Computed values

[transition-state theory on ωB97M-V//r2SCAN+rVV10] OH- and NH-terminated β-Si3N4(0001) (6.0 OH/nm², 6.0 NH/nm²), acetic acid adsorbed, in-plane cell area 1.50 nm², pressure of the gas 10 Pa (remark: not checked against measurements; the slab has a lower form): log10 of the fractional coverage of physisorbed or chemisorbed intact molecules in equilibrium with the gas at 250 °C, not counting reactions = -5.3
[transition-state theory on r2SCAN+rVV10] clean (100) surface of TiN, MoF6 adsorbed on a full inhibitor layer of acetylacetone (enol) (bound by Hacac → C5H7O2* + ½ H2; 3.4 per nm²), in-plane cell area 1.78 nm², pressure of the gas 10 Pa (remark: not checked against measurements; each molecule is taken to wait as the bound ion; its electronic state is in doubt; the adsorbed precursor is ionized, so this holds only at about one per cell; with estimated vibrations): log10 of the fractional coverage of physisorbed or chemisorbed intact molecules in equilibrium with the gas at 400 °C, not counting reactions = 0.0
[transition-state theory on rev-vdW-DF2//r2SCAN+rVV10] bare W(110), Mo(CO)6 adsorbed on a full inhibitor layer of benzenethiol (bound by PhSH → C6H5* + S* + ½ H2; 2.0 per nm²), less one molecule per cell,, 1.48 nm² cell, gas at 10 Pa (remark: not checked against measurements; with estimated vibrations): log10 of the fractional coverage of physisorbed or chemisorbed intact molecules in equilibrium with the gas at 250 °C, not counting reactions = -10.4
[transition-state theory on rev-vdW-DF2//r2SCAN+rVV10] Mo(110) (clean surface), bis(acetylacetonato)dioxomolybdenum adsorbed on a full inhibitor layer of acetic acid (bound by AcOH → C2H3O* + O* + ½ H2; 3.9 per nm²), in-plane cell area 1.54 nm², pressure of the gas 10 Pa (remark: not checked against measurements; with estimated vibrations): log10 of the fractional coverage of physisorbed or chemisorbed intact molecules in equilibrium with the gas at 250 °C, not counting reactions = 0.0
[transition-state theory on optB88-vdW//r2SCAN+rVV10] Cu(111) (clean surface), phenylphosphonic acid adsorbed, in-plane cell area 0.88 nm², pressure of the gas 10 Pa (remark: not checked against measurements): log10 of the fractional coverage of physisorbed or chemisorbed intact molecules in equilibrium with the gas at 250 °C, not counting reactions = -2.5
[transition-state theory on ωB97M-V//r2SCAN+rVV10] a-SiO2 slab with 4.1 surface OH per nm², MoO2Cl2 adsorbed on a full inhibitor layer of pyridine (bound by pyridine → pyridine*; 2.1 per nm²), in-plane cell area 1.45 nm², pressure of the gas 10 Pa (remark: not checked against measurements; one patch of a glass that a learned potential made; the slab has a lower form; with estimated vibrations): log10 of the fractional coverage of physisorbed or chemisorbed intact molecules in equilibrium with the gas at 400 °C, not counting reactions = -5.6
[transition-state theory on optB88-vdW//r2SCAN+rVV10] Ru(0001) (clean surface), bis(ethylcyclopentadienyl)ruthenium adsorbed on a full inhibitor layer of 2,2,6,6-tetramethyl-3,5-heptanedione (enol) (bound by Hthd → C11H19O2* + ½ H2; 1.9 per nm²), less one molecule per cell,, in-plane cell area 1.57 nm², pressure of the gas 10 Pa (remark: not checked against measurements; the inhibitors move aside, over an unknown barrier; with estimated vibrations): log10 of the fractional coverage of physisorbed or chemisorbed intact molecules in equilibrium with the gas at 250 °C, not counting reactions = -0.2
[transition-state theory on r2SCAN+rVV10] amorphous Al2O3 with 7.2 OH per nm², MoCl5 adsorbed on a full inhibitor layer of phenol (bound by phenol + OH* → C6H5O* + H2O; 3.6 per nm²), less one molecule per cell,, 1.11 nm² cell, gas at 10 Pa (remark: not checked against measurements; one patch of a glass that a learned potential made; the slab has a lower form; with estimated vibrations): log10 of the fractional coverage of physisorbed or chemisorbed intact molecules in equilibrium with the gas at 400 °C, not counting reactions = -3.8
[transition-state theory on HSE06-D3(BJ)//r2SCAN+rVV10] a-HfO2 slab with 6.7 surface OH per nm², bis(ethylcyclopentadienyl)ruthenium adsorbed on a full inhibitor layer of bis(dimethylamino)dimethylsilane (bound by SiMe2(NMe2)2 + H* → SiC4H12N* + C2H7N; 1.7 per nm²), in-plane cell area 1.19 nm², pressure of the gas 10 Pa (remark: not checked against measurements; one patch of a glass that a learned potential made; with estimated vibrations): log10 of the fractional coverage of physisorbed or chemisorbed intact molecules in equilibrium with the gas at 250 °C, not counting reactions = -6.5
[transition-state theory on optB88-vdW//r2SCAN+rVV10] bare C54-TiSi2(001) slab, bis(tert-butylimido)bis(dimethylamido)molybdenum adsorbed, in-plane cell area 1.57 nm², pressure of the gas 10 Pa (remark: not checked against measurements; includes a rearrangement of the surface; the adsorbed molecule has a nearly broken bond; the slab has a lower form): log10 of the fractional coverage of physisorbed or chemisorbed intact molecules in equilibrium with the gas at 250 °C, not counting reactions = 0.0